Simulation summary

| Formula | Symmetry | Case | Method | Result |
|---|---|---|---|---|
| TaHf$_2$Se$_3$Te$_3$ | P3m1, trigonal | -4.5% biaxial strain in the (0001) plane | optB88-vdW | elastic strain energy 44.87 meV per atom; mean in-plane normal stress in the tension-positive convention -6.120 GPa |
| monoclinic AlNbO4 | C2/m | +3% uniaxial strain along [010] | r2SCAN meta-GGA | elastic strain energy 8.893 meV per atom; uniaxial stress σ (positive in tension) 7.977 GPa |